Calculated properties

gaseous SI2, name: sulfur diiodide by B2GP-PLYP-D3(BJ)//ωB97X-D3(BJ) (remark: not checked against measurements) → vertical ionization energy 8.60 eV, EA_v 1.32 eV, electron affinity E(optimized neutral) − E(optimized anion) 2.20 eV, anion vertical detachment energy 2.88 eV
gaseous BeF, name: beryllium monofluoride by B2GP-PLYP-D3(BJ)//ωB97X-D3(BJ) (remark: not checked against measurements) → vertical ionization energy 9.15 eV, adiabatic ionization energy 9.10 eV, EA_v 0.91 eV, electron affinity E(optimized neutral) − E(optimized anion) 0.94 eV, anion vertical detachment energy 0.97 eV
gaseous TaHCl2, name: dichlorohydridotantalum by ωB97M-V//ωB97X-D3(BJ) (remark: not checked against measurements) → vertical ionization energy 8.10 eV, adiabatic ionization energy 7.83 eV, EA_v 1.00 eV
gaseous BaO, name: barium monoxide by r2SCAN-D4//ωB97X-D3(BJ) (remark: not checked against measurements) → vertical ionization energy 6.81 eV, adiabatic ionization energy 6.64 eV, EA_v 0.35 eV, electron affinity E(optimized neutral) − E(optimized anion) 0.40 eV, anion vertical detachment energy 0.40 eV
gaseous ReH2, name: rhenium dihydride by PBE0-D3(BJ)//ωB97X-D3(BJ) (remark: not checked against measurements; a ground state's spin is unsure) → vertical ionization energy 8.82 eV, adiabatic ionization energy 7.55 eV, EA_v 1.18 eV, electron affinity E(optimized neutral) − E(optimized anion) 1.24 eV
gaseous W(CO)2(PH3), name: dicarbonyl(phosphine)tungsten by CCSD(T)//ωB97X-D3(BJ) (remark: not checked against measurements) → vertical ionization energy 7.39 eV, EA_v 1.44 eV, electron affinity E(optimized neutral) − E(optimized anion) 1.55 eV, anion vertical detachment energy 1.56 eV
gaseous MoCl2(OH), name: dichloro(hydroxo)molybdenum by B2GP-PLYP-D3(BJ)//ωB97X-D3(BJ) (remark: not checked against measurements) → vertical ionization energy 8.83 eV, adiabatic ionization energy 8.34 eV, EA_v 1.20 eV, electron affinity E(optimized neutral) − E(optimized anion) 1.77 eV, anion vertical detachment energy 2.85 eV
gaseous MnMe(CO), name: carbonyl(methyl)manganese by CCSD(T)//ωB97X-D3(BJ) (remark: not checked against measurements; spin-contaminated; a structure keeps a stray imaginary mode) → vertical ionization energy 6.82 eV, adiabatic ionization energy 6.30 eV, EA_v 0.69 eV, electron affinity E(optimized neutral) − E(optimized anion) 0.74 eV
gaseous Hf(vinyl)4, name: tetravinylhafnium by B2GP-PLYP-D3(BJ)//ωB97X-D3(BJ) (remark: not checked against measurements) → vertical ionization energy 9.26 eV, adiabatic ionisation potential (AIP) for forming the rearranged cation 5.62 eV, electron affinity E(optimized neutral) − E(optimized anion) 0.32 eV, anion vertical detachment energy 0.57 eV
gaseous InMe(NMe3), name: methyl(trimethylamine)indium by PBE0-D3(BJ)//ωB97X-D3(BJ) (remark: not checked against measurements) → vertical ionization energy 6.55 eV, adiabatic ionization energy 6.29 eV
gaseous MgCp(NCO), name: (cyclopentadienyl)(isocyanato)magnesium by r2SCAN-D4//ωB97X-D3(BJ) (remark: not checked against measurements) → vertical ionization energy 8.81 eV, adiabatic ionization energy 8.63 eV, electron affinity E(optimized neutral) − E(optimized anion) 0.48 eV, anion vertical detachment energy 1.34 eV
gaseous ICl, name: iodine monochloride by B2GP-PLYP-D3(BJ)//ωB97X-D3(BJ) (remark: not checked against measurements) → vertical ionization energy 9.94 eV, adiabatic ionization energy 9.92 eV, EA_v 1.26 eV, electron affinity E(optimized neutral) − E(optimized anion) 2.51 eV, anion vertical detachment energy 3.42 eV
gaseous SeH(vinyl), name: hydrido(vinyl)selenium by ωB97M-V//ωB97X-D3(BJ) (remark: not checked against measurements) → vertical ionization energy 8.62 eV, adiabatic ionization energy 8.53 eV
gaseous RuF6, name: ruthenium hexafluoride by PBE0-D3(BJ)//ωB97X-D3(BJ) (remark: not checked against measurements; the double hybrid and the other functionals disagree) → vertical ionization energy 13.35 eV
gaseous GeCl3(acac), name: (acetylacetonato)trichlorogermane by B2GP-PLYP-D3(BJ)//ωB97X-D3(BJ) (remark: not checked against measurements) → vertical ionization energy 9.76 eV, adiabatic ionisation potential (AIP) for forming the rearranged cation 9.01 eV, EA_v 0.79 eV, electron affinity E(optimized neutral) − E(optimized anion) 1.38 eV, anion vertical detachment energy 1.84 eV
gaseous AlH(NiPr2), name: (diisopropylamido)hydridoaluminium by ωB97M-V//ωB97X-D3(BJ) (remark: not checked against measurements) → vertical ionization energy 7.05 eV, adiabatic ionization energy 5.69 eV, EA_v 0.69 eV, electron affinity E(optimized neutral) − E(optimized anion) 1.21 eV, anion vertical detachment energy 1.48 eV
gaseous TiF4, name: titanium tetrafluoride by PBE0-D3(BJ)//ωB97X-D3(BJ) → vertical ionization energy 14.92 eV
gaseous GaMe2(iPr), name: isopropyldimethylgallium by ωB97M-V//ωB97X-D3(BJ) → vertical ionization energy 8.72 eV
gaseous Ta(NEt2), name: (diethylamido)tantalum by r2SCAN-D4//ωB97X-D3(BJ) (remark: not checked against measurements; not a one-electron transition, so may not be a spectrum's first strong band) → vertical ionization energy 6.33 eV
gaseous Bi(SH), name: (sulfanyl)bismuth by CCSD(T)//ωB97X-D3(BJ) (remark: not checked against measurements) → vertical ionization energy 7.71 eV, adiabatic ionization energy 7.76 eV, EA_v 1.29 eV, electron affinity E(optimized neutral) − E(optimized anion) 1.41 eV, anion vertical detachment energy 1.39 eV
gaseous Ni(CO)3(PF3), name: tricarbonyl(trifluorophosphine)nickel by PBE0-D3(BJ)//ωB97X-D3(BJ) (remark: not checked against measurements; the double hybrid and the other functionals disagree) → vertical ionization energy 8.74 eV, adiabatic ionization energy 8.13 eV
gaseous CaH2, name: calcium dihydride by CCSD(T)//ωB97X-D3(BJ) (remark: not checked against measurements) → vertical ionization energy 8.19 eV, adiabatic ionisation potential (AIP) for forming the rearranged cation 5.89 eV, EA_v 0.12 eV, electron affinity E(optimized neutral) − E(optimized anion) 0.58 eV, anion vertical detachment energy 0.76 eV
gaseous GeMe3(OAc), name: (acetato)trimethylgermane by B2GP-PLYP-D3(BJ)//ωB97X-D3(BJ) (remark: not checked against measurements) → vertical ionization energy 9.94 eV, adiabatic ionization energy 8.81 eV
gaseous SnCl2(NCMe), name: (acetonitrile)dichlorotin by ωB97M-V//ωB97X-D3(BJ) (remark: not checked against measurements) → vertical ionization energy 9.53 eV, adiabatic ionization energy 8.50 eV, EA_v 0.38 eV, adiabatic EA (anion relaxes to weakly associated fragments) 1.49 eV, vertical detachment energy of the anion (weakly bound fragments) 2.22 eV
gaseous SiF2(OMe), name: difluoro(methoxo)silicon by r2SCAN-D4//ωB97X-D3(BJ) (remark: not checked against measurements) → vertical ionization energy 9.38 eV, adiabatic ionization energy 8.00 eV, EA_v 0.96 eV, electron affinity E(optimized neutral) − E(optimized anion) 1.81 eV, anion vertical detachment energy 2.67 eV
gaseous Al(SiCl3)Cl2, name: dichloro(trichlorosilyl)aluminium by B2GP-PLYP-D3(BJ)//ωB97X-D3(BJ) (remark: not checked against measurements) → vertical ionization energy 10.39 eV, adiabatic ionisation potential (AIP) for forming the rearranged cation 9.15 eV, EA_v 0.74 eV, electron affinity E(optimized neutral) − E(optimized anion) 1.79 eV, anion vertical detachment energy 2.87 eV
gaseous Fe(CO)3(PH3), name: tricarbonyl(phosphine)iron by r2SCAN-D4//ωB97X-D3(BJ) (remark: not checked against measurements; a ground state's spin is unsure) → vertical ionization energy 7.78 eV, adiabatic ionization energy 7.08 eV, EA_v 1.23 eV
gaseous FeCpMe(CO), name: carbonyl(cyclopentadienyl)(methyl)iron by PBE0-D3(BJ)//ωB97X-D3(BJ) (remark: not checked against measurements) → vertical ionization energy 7.34 eV, EA_v 0.69 eV, electron affinity E(optimized neutral) − E(optimized anion) 0.96 eV, anion vertical detachment energy 1.05 eV
gaseous GeCl2Br, name: bromodichlorogermyl radical by r2SCAN-D4//ωB97X-D3(BJ) (remark: not checked against measurements) → vertical ionization energy 9.42 eV, adiabatic ionization energy 8.45 eV, EA_v 2.82 eV, electron affinity E(optimized neutral) − E(optimized anion) 3.71 eV, anion vertical detachment energy 4.24 eV
gaseous Au(C2H4), name: (ethylene)gold by B2GP-PLYP-D3(BJ)//ωB97X-D3(BJ) (remark: not checked against measurements) → vertical ionization energy 7.07 eV, adiabatic ionization energy 6.77 eV, EA_v 0.90 eV, adiabatic EA (anion relaxes to weakly associated fragments) 1.80 eV, vertical detachment energy of the anion (weakly bound fragments) 2.27 eV
gaseous SnCl2(py), name: dichloro(pyridine)tin by ωB97M-V//ωB97X-D3(BJ) (remark: not checked against measurements) → vertical ionization energy 8.76 eV, adiabatic ionization energy 8.19 eV, EA_v 0.49 eV, electron affinity E(optimized neutral) − E(optimized anion) 1.01 eV, anion vertical detachment energy 1.36 eV
gaseous Sc(NH2), name: amidoscandium by PBE0-D3(BJ)//ωB97X-D3(BJ) (remark: not checked against measurements; not a one-electron transition, so may not be a spectrum's first strong band) → vertical ionization energy 5.95 eV